Relaxed structures from a DFT study of S on C's site at the C core of the Lomer edge dislocation in SiC (F-43m)

They can include metastable forms and reference structures, such as a clean host or a free molecule. Learned potentials proposed many of the starting structures, and made any amorphous part.

The defect in the dipole's cell (C279SSi280), relaxed in r2SCAN:
560
Lattice="15.3561 -15.482 -1.5404 15.3562 15.482 1.5401 0 0 12.3218" pbc="T T T"
C 17.022 -12.677 0.023
C 13.924 -12.626 0.013
Si 15.756 -9.38 0.004
Si 18.838 -9.425 0.003
Si 12.741 -9.312 -0.001
Si 9.732 -9.208 -0.001
C 14.28 -8.258 0
C 17.32 -8.294 0.001
C 20.437 -8.346 0.001
C 8.19 -8.196 0
C 11.272 -8.204 -0.001
Si 6.647 -5.161 0
Si 9.724 -5.159 0
Si 12.734 -5.068 0
Si 15.732 -4.983 0
Si 18.821 -4.944 0
Si 21.962 -4.884 0
Si 25.103 -4.905 0
C 8.185 -4.175 0
C 5.174 -4.058 0
C 11.195 -4.056 0
C 14.163 -3.903 0
C 17.215 -3.856 0
C 20.338 -3.79 0
C 26.721 -3.821 -0.001
C 23.533 -3.703 0
Si 7.044 -1.037 0
Si 9.341 -1.04 0
Si 28.367 -0.771 -0.001
Si 1.324 -0.721 0
Si 4.208 -0.675 0
Si 12.199 -0.677 0
Si 15.251 -0.582 0
Si 18.354 -0.515 0
Si 21.546 -0.367 0
Si 25.48 -0.406 0
Si 15.4 -13.628 0.239
C 15.677 -10.469 1.547
C 18.779 -10.537 1.549
C 12.677 -10.361 1.544
Si 8.188 -7.183 1.54
Si 11.272 -7.183 1.54
Si 14.289 -7.189 1.541
Si 17.329 -7.183 1.542
Si 20.437 -7.197 1.542
Si 23.539 -7.214 1.542
C 6.64 -6.176 1.54
C 9.733 -6.173 1.54
C 12.777 -6.114 1.54
C 15.789 -6.076 1.54
C 18.869 -6.069 1.541
C 21.986 -6.037 1.541
Si 8.185 -3.173 1.54
Si 5.25 -3.016 1.542
Si 11.124 -3.015 1.54
Si 14.041 -2.819 1.54
Si 17.096 -2.755 1.54
Si 20.253 -2.666 1.54
Si 23.526 -2.548 1.544
C 6.769 -2.045 1.54
C 9.602 -2.048 1.541
C 3.926 -1.754 1.541
C 12.444 -1.757 1.54
C 15.464 -1.668 1.54
C 18.559 -1.61 1.54
C 21.768 -1.482 1.54
C 25.279 -1.503 1.548
Si 6.25 1.443 1.544
Si 10.143 1.434 1.54
Si 13.329 1.597 1.54
Si 16.419 1.662 1.54
Si 19.441 1.758 1.54
Si 27.659 1.754 1.548
Si 22.257 2.085 1.541
Si 24.839 2.077 1.539
C 8.184 2.409 1.541
C 4.792 2.664 1.543
C 11.596 2.654 1.54
C 14.764 2.756 1.54
C 17.818 2.829 1.54
C 20.704 3.047 1.541
C 26.397 3.042 1.539
C 23.552 3.317 1.539
Si 6.625 5.949 1.541
Si 9.752 5.941 1.54
Si 12.902 6.034 1.54
Si 15.983 6.081 1.54
Si 18.995 6.16 1.54
Si 22.005 6.272 1.54
C 8.186 7.106 1.54
C 11.297 7.121 1.54
C 14.416 7.173 1.54
C 17.455 7.215 1.54
C 20.463 7.272 1.54
Si 18.994 10.405 1.54
Si 12.892 10.514 1.54
Si 15.991 10.484 1.54
C 14.503 11.614 1.54
C 17.56 11.572 1.54
C 15.086 -14.893 1.568
Si 17.155 -11.589 1.57
Si 14.079 -11.534 1.564
Si 26.776 -2.712 1.555
C 28.46 -1.679 1.58
Si 3.082 1.616 1.552
Si 15.329 -13.798 3.107
C 16.983 -12.707 3.088
C 13.922 -12.641 3.088
Si 15.755 -9.376 3.086
Si 18.84 -9.421 3.087
Si 12.738 -9.307 3.084
Si 9.731 -9.207 3.08
C 14.278 -8.254 3.082
C 17.32 -8.291 3.083
C 20.439 -8.343 3.083
C 8.189 -8.195 3.08
C 11.269 -8.201 3.081
Si 6.648 -5.162 3.081
Si 9.724 -5.159 3.08
Si 12.734 -5.067 3.08
Si 15.732 -4.982 3.08
Si 18.822 -4.942 3.081
Si 21.964 -4.883 3.082
Si 25.106 -4.903 3.087
C 8.185 -4.174 3.08
C 5.175 -4.058 3.081
C 11.195 -4.056 3.08
C 14.163 -3.903 3.08
C 17.215 -3.856 3.08
C 20.339 -3.789 3.08
C 26.726 -3.821 3.091
C 23.536 -3.704 3.083
Si 7.037 -1.037 3.082
Si 9.337 -1.039 3.081
Si 4.181 -0.674 3.085
Si 12.199 -0.676 3.08
Si 1.135 -0.582 3.091
Si 15.251 -0.582 3.08
Si 18.357 -0.515 3.08
Si 28.717 -0.538 3.09
Si 21.553 -0.367 3.08
Si 25.523 -0.384 3.082
C 5.9 0.382 3.081
C 10.478 0.377 3.08
C 2.806 0.526 3.082
C 13.577 0.515 3.08
C 16.666 0.576 3.08
C 19.763 0.673 3.08
C 27.337 0.671 3.081
C 22.729 1.066 3.08
C 24.367 1.063 3.081
Si 8.189 3.578 3.082
Si 4.919 3.771 3.086
Si 11.469 3.759 3.081
Si 14.609 3.848 3.08
Si 17.66 3.916 3.08
Si 20.612 4.098 3.081
Si 26.484 4.098 3.08
Si 23.549 4.284 3.08
C 6.6 4.787 3.082
C 9.778 4.779 3.081
C 12.972 4.917 3.08
C 16.068 4.99 3.08
C 19.056 5.106 3.081
C 22.018 5.267 3.08
C 25.079 5.268 3.079
Si 11.29 8.27 3.081
Si 14.402 8.284 3.081
Si 17.442 8.283 3.08
Si 20.459 8.293 3.081
C 9.732 9.432 3.083
C 12.857 9.396 3.081
C 15.939 9.395 3.08
C 18.952 9.362 3.081
Si 17.695 12.643 3.092
Si 14.618 12.709 3.082
C 16.259 13.803 3.092
C 15.073 -14.904 4.621
Si 14.08 -11.551 4.621
Si 17.139 -11.612 4.621
C 15.673 -10.475 4.621
C 18.77 -10.544 4.622
C 12.68 -10.366 4.621
Si 8.188 -7.183 4.621
Si 11.271 -7.18 4.621
Si 14.288 -7.186 4.621
Si 17.33 -7.18 4.621
Si 20.439 -7.195 4.622
Si 23.541 -7.213 4.623
C 6.64 -6.176 4.621
C 9.732 -6.172 4.621
C 12.776 -6.112 4.621
C 15.789 -6.074 4.621
C 18.87 -6.066 4.621
C 21.988 -6.035 4.622
Si 8.185 -3.172 4.621
Si 5.248 -3.015 4.621
Si 11.124 -3.014 4.621
Si 14.041 -2.818 4.621
Si 17.097 -2.755 4.621
Si 20.257 -2.665 4.621
Si 26.822 -2.678 4.623
Si 23.54 -2.543 4.62
C 6.769 -2.046 4.621
C 9.602 -2.048 4.621
C 3.927 -1.756 4.621
C 12.445 -1.757 4.62
C 15.465 -1.669 4.621
C 18.561 -1.61 4.621
C 28.519 -1.623 4.625
C 21.774 -1.482 4.621
C 25.31 -1.49 4.622
Si 6.24 1.441 4.622
Si 10.142 1.435 4.621
Si 3.06 1.612 4.627
Si 13.329 1.597 4.621
Si 16.42 1.661 4.621
Si 19.442 1.757 4.621
Si 27.66 1.762 4.624
Si 22.26 2.083 4.621
Si 24.839 2.082 4.62
C 8.186 2.409 4.621
C 4.786 2.663 4.623
C 11.596 2.653 4.62
C 14.765 2.755 4.62
C 17.818 2.828 4.62
C 20.706 3.046 4.621
C 26.393 3.047 4.619
C 23.55 3.319 4.62
Si 6.625 5.95 4.623
Si 9.752 5.941 4.621
Si 12.903 6.034 4.621
Si 15.984 6.081 4.62
Si 18.995 6.16 4.621
Si 22.005 6.272 4.62
C 8.187 7.106 4.622
C 11.298 7.121 4.621
C 14.417 7.172 4.621
C 17.455 7.215 4.62
C 20.462 7.272 4.621
Si 18.996 10.405 4.623
Si 12.9 10.516 4.623
Si 15.992 10.483 4.622
C 14.509 11.612 4.621
C 17.564 11.568 4.627
Si 15.329 -13.798 6.134
C 16.983 -12.708 6.155
C 13.922 -12.642 6.154
Si 15.755 -9.376 6.156
Si 18.84 -9.421 6.156
Si 12.738 -9.307 6.157
Si 9.731 -9.207 6.161
C 14.278 -8.254 6.16
C 17.32 -8.291 6.159
C 20.439 -8.343 6.159
C 8.189 -8.195 6.161
C 11.269 -8.201 6.16
Si 6.648 -5.161 6.161
Si 9.724 -5.159 6.161
Si 12.734 -5.067 6.161
Si 15.732 -4.982 6.161
Si 18.823 -4.942 6.161
Si 21.967 -4.881 6.161
Si 25.116 -4.893 6.161
C 8.185 -4.175 6.161
C 5.176 -4.058 6.161
C 11.195 -4.056 6.161
C 14.164 -3.903 6.161
C 17.216 -3.856 6.161
C 20.341 -3.788 6.161
C 26.742 -3.805 6.16
C 23.543 -3.699 6.161
Si 7.036 -1.036 6.161
Si 9.337 -1.038 6.161
Si 4.176 -0.675 6.161
Si 12.198 -0.676 6.161
Si 1.129 -0.585 6.161
Si 15.252 -0.582 6.161
Si 18.357 -0.515 6.161
Si 28.726 -0.526 6.16
Si 21.554 -0.367 6.161
Si 25.538 -0.375 6.161
C 5.897 0.381 6.161
C 10.478 0.377 6.161
C 2.801 0.522 6.162
C 13.577 0.515 6.161
C 16.666 0.576 6.161
C 19.764 0.673 6.161
C 27.333 0.674 6.161
C 22.73 1.066 6.161
C 24.369 1.064 6.161
Si 8.188 3.578 6.161
Si 4.913 3.77 6.162
Si 11.469 3.758 6.161
Si 14.61 3.848 6.161
Si 17.66 3.916 6.161
Si 20.612 4.098 6.161
Si 26.485 4.1 6.161
Si 23.549 4.285 6.161
C 6.598 4.786 6.162
C 9.778 4.778 6.161
C 12.972 4.917 6.161
C 16.069 4.989 6.161
C 19.057 5.105 6.161
C 22.018 5.267 6.161
C 25.079 5.269 6.161
Si 11.293 8.27 6.162
Si 14.404 8.283 6.161
Si 17.443 8.282 6.162
Si 20.46 8.292 6.161
C 9.735 9.432 6.165
C 12.86 9.397 6.163
C 15.941 9.394 6.162
C 18.953 9.36 6.162
Si 14.631 12.72 6.158
Si 17.689 12.661 6.164
C 16.263 13.811 6.16
C 15.085 -14.893 7.675
Si 17.154 -11.59 7.673
Si 14.078 -11.534 7.678
C 15.677 -10.47 7.696
C 18.778 -10.538 7.695
C 12.677 -10.361 7.697
Si 8.188 -7.183 7.702
Si 11.272 -7.183 7.702
Si 14.289 -7.189 7.701
Si 17.329 -7.183 7.7
Si 20.438 -7.198 7.7
Si 23.54 -7.214 7.699
C 6.64 -6.176 7.701
C 9.733 -6.174 7.702
C 12.778 -6.114 7.702
C 15.789 -6.076 7.701
C 18.869 -6.069 7.701
C 21.987 -6.037 7.7
Si 8.185 -3.172 7.701
Si 5.248 -3.015 7.701
Si 11.123 -3.014 7.701
Si 14.041 -2.818 7.701
Si 17.097 -2.755 7.701
Si 20.257 -2.665 7.701
Si 26.821 -2.679 7.697
Si 23.54 -2.543 7.701
C 6.769 -2.046 7.701
C 9.602 -2.047 7.701
C 3.926 -1.756 7.701
C 12.445 -1.757 7.701
C 15.465 -1.668 7.701
C 18.561 -1.61 7.701
C 28.518 -1.623 7.696
C 21.773 -1.482 7.701
C 25.31 -1.49 7.699
Si 6.24 1.441 7.701
Si 10.142 1.435 7.701
Si 3.06 1.612 7.696
Si 13.329 1.597 7.701
Si 16.42 1.661 7.701
Si 19.442 1.757 7.701
Si 27.659 1.762 7.697
Si 22.26 2.083 7.701
Si 24.839 2.082 7.701
C 8.186 2.409 7.701
C 4.785 2.663 7.701
C 11.596 2.653 7.701
C 14.765 2.755 7.701
C 17.818 2.828 7.701
C 20.706 3.046 7.701
C 26.393 3.047 7.702
C 23.55 3.319 7.701
Si 6.625 5.949 7.7
Si 9.752 5.94 7.701
Si 12.903 6.033 7.701
Si 15.984 6.081 7.701
Si 18.995 6.16 7.701
Si 22.005 6.272 7.701
C 8.187 7.104 7.701
C 11.298 7.12 7.701
C 14.417 7.171 7.701
C 17.455 7.214 7.701
C 20.463 7.272 7.701
Si 18.994 10.408 7.701
Si 12.905 10.523 7.701
Si 15.995 10.488 7.701
C 14.513 11.617 7.701
C 17.564 11.573 7.701
Si 15.398 -13.629 9.003
C 17.02 -12.678 9.219
C 13.923 -12.626 9.229
Si 15.756 -9.38 9.238
Si 18.838 -9.425 9.24
Si 12.741 -9.312 9.242
Si 9.733 -9.208 9.242
C 14.28 -8.258 9.242
C 17.32 -8.294 9.241
C 20.437 -8.346 9.241
C 8.19 -8.196 9.242
C 11.272 -8.204 9.242
Si 6.648 -5.161 9.241
Si 9.725 -5.159 9.242
Si 12.734 -5.068 9.241
Si 15.732 -4.983 9.241
Si 18.821 -4.943 9.241
Si 21.963 -4.884 9.24
Si 25.105 -4.903 9.234
C 8.185 -4.175 9.242
C 5.175 -4.058 9.241
C 11.196 -4.056 9.241
C 14.164 -3.903 9.241
C 17.215 -3.856 9.241
C 20.339 -3.79 9.241
C 26.725 -3.822 9.229
C 23.535 -3.705 9.238
Si 7.037 -1.037 9.241
Si 9.337 -1.039 9.241
Si 4.181 -0.674 9.238
Si 12.199 -0.676 9.241
Si 1.135 -0.583 9.231
Si 15.251 -0.582 9.241
Si 18.357 -0.515 9.241
Si 28.716 -0.539 9.23
Si 21.552 -0.367 9.241
Si 25.523 -0.384 9.239
C 5.899 0.382 9.242
C 10.478 0.377 9.241
C 2.805 0.526 9.241
C 13.577 0.515 9.241
C 16.666 0.576 9.241
C 19.763 0.673 9.241
C 27.336 0.671 9.24
C 22.728 1.066 9.242
C 24.367 1.063 9.241
Si 8.188 3.578 9.241
Si 4.918 3.771 9.238
Si 11.469 3.758 9.241
Si 14.61 3.848 9.241
Si 17.66 3.916 9.241
Si 20.612 4.098 9.241
Si 26.484 4.098 9.241
Si 23.549 4.284 9.242
C 6.599 4.787 9.241
C 9.778 4.778 9.241
C 12.972 4.917 9.241
C 16.069 4.989 9.241
C 19.057 5.106 9.241
C 22.018 5.266 9.242
C 25.079 5.268 9.242
Si 11.292 8.27 9.239
Si 14.404 8.283 9.24
Si 17.443 8.282 9.24
Si 20.46 8.292 9.241
C 9.734 9.431 9.237
C 12.86 9.396 9.239
C 15.941 9.394 9.24
C 18.954 9.36 9.24
Si 14.631 12.72 9.243
Si 17.688 12.66 9.238
C 16.262 13.811 9.242
C 28.459 -1.681 10.74
S 15.027 -14.888 10.782
Si 17.15 -11.6 10.782
Si 14.093 -11.549 10.782
C 15.679 -10.477 10.782
C 18.774 -10.545 10.783
C 12.687 -10.373 10.781
Si 8.188 -7.183 10.782
Si 11.273 -7.183 10.781
Si 14.289 -7.19 10.782
Si 17.329 -7.184 10.782
Si 20.437 -7.198 10.782
Si 23.539 -7.214 10.78
C 6.64 -6.176 10.782
C 9.734 -6.174 10.782
C 12.778 -6.114 10.781
C 15.789 -6.077 10.782
C 18.868 -6.069 10.782
C 21.985 -6.038 10.781
Si 8.185 -3.172 10.782
Si 5.25 -3.016 10.781
Si 11.124 -3.015 10.781
Si 14.041 -2.819 10.781
Si 17.096 -2.755 10.782
Si 20.253 -2.666 10.782
Si 26.775 -2.713 10.766
Si 23.526 -2.548 10.777
C 6.769 -2.045 10.782
C 9.602 -2.048 10.781
C 3.926 -1.755 10.781
C 12.444 -1.757 10.781
C 15.464 -1.668 10.782
C 18.559 -1.61 10.781
C 21.768 -1.483 10.781
C 25.279 -1.503 10.773
Si 6.249 1.443 10.779
Si 10.144 1.434 10.781
Si 3.082 1.616 10.771
Si 13.329 1.597 10.781
Si 16.419 1.662 10.781
Si 19.441 1.758 10.781
Si 27.659 1.754 10.773
Si 22.257 2.085 10.781
Si 24.839 2.077 10.782
C 8.184 2.409 10.781
C 4.791 2.663 10.781
C 11.596 2.653 10.781
C 14.764 2.755 10.782
C 17.818 2.829 10.781
C 20.704 3.047 10.781
C 26.397 3.043 10.782
C 23.552 3.317 10.782
Si 6.625 5.948 10.781
Si 9.752 5.94 10.781
Si 12.903 6.034 10.781
Si 15.984 6.081 10.781
Si 18.995 6.16 10.781
Si 22.005 6.272 10.782
C 8.186 7.105 10.781
C 11.297 7.121 10.781
C 14.417 7.172 10.781
C 17.455 7.215 10.781
C 20.463 7.272 10.782
Si 18.996 10.405 10.779
Si 12.899 10.516 10.779
Si 15.992 10.483 10.779
C 14.508 11.612 10.78
C 17.563 11.568 10.775
C 5.909 0.385 12.323
C 10.479 0.377 12.322
C 2.827 0.532 12.323
C 13.577 0.515 12.322
C 16.665 0.576 12.322
C 19.76 0.673 12.321
C 27.294 0.674 12.322
C 22.717 1.068 12.322
C 24.35 1.058 12.322
Si 8.188 3.578 12.322
Si 4.917 3.769 12.323
Si 11.468 3.759 12.322
Si 14.609 3.848 12.322
Si 17.66 3.916 12.322
Si 20.612 4.098 12.322
Si 26.489 4.095 12.321
Si 23.55 4.284 12.322
C 6.598 4.786 12.322
C 9.777 4.778 12.322
C 12.971 4.917 12.322
C 16.068 4.99 12.322
C 19.057 5.106 12.322
C 22.019 5.266 12.322
C 25.083 5.266 12.322
Si 11.29 8.27 12.321
Si 14.402 8.284 12.321
Si 17.442 8.283 12.322
Si 20.459 8.293 12.322
C 9.732 9.432 12.319
C 12.857 9.396 12.32
C 15.939 9.395 12.321
C 18.952 9.362 12.321
Si 17.695 12.643 12.31
Si 14.618 12.709 12.319
C 16.259 13.803 12.31
